At the PBEsol on r²SCAN geometries level, Pt substituting for Hf at the cation-centred (111) coherent twin boundary in hafnium nitride HfN (Fm3̄m) (remark: not checked against measurements; the reference site may not be converged; a lower structure may be missing) shows a segregation energy (on the site nearest the fault plane, negative if bound) of -0.027 eV and a segregation energy (on the site near the fault that is lowest in r2SCAN, but not in this method, negative if bound) of 0.192 eV.
According to RPBE ΔSCF on r²SCAN+rVV10 geometries, a Ru atom (bonded to H and 6 C, and to 3 Rh of the surface) of intact adsorbed Ru(EtCp)2 on clean (111) surface of rhodium (adsorbed at an areal density of 1.01/nm²) (remark: not checked against measurements; partly dissociated, with a bond stretched by over 18%; less sure for a transition metal in a compound) has a core-level Ru 3d5/2 binding-energy shift (relative to Ru bonded to 10 C in gaseous Ru(EtCp)2, after adding the adsorbate-free surface's work function) of -0.75 eV.
According to PBEsol ΔSCF on r²SCAN geometries, a P vacancy in gallium phosphide GaP (charge +3, atom: Ga with 3 P at 2.29 Å, 2.9 Å from the defect) (remark: such values missed their lab check, which had only other elements; one k-point can split like atoms by about 0.3 eV; less sure, as charge may have moved towards the hole) has a core-level Ga 2p binding-energy shift (relative to the perfect crystal) of 1.31 eV.
According to r²SCAN+rVV10, a shorted capacitor of polar (Pca21) HfO2 (001) between Pd(111) electrodes (8 cation planes thick, fcc Pd strained to fit the film, abrupt single-domain model, polarization counted from cubic fluorite) (remark: not checked against measurements; the electrode is strained by up to 5.3%; an electrode reconstructed) has an out-of-plane electric field in the film (negative if it opposes the polarization) of 4.3 MV/cm.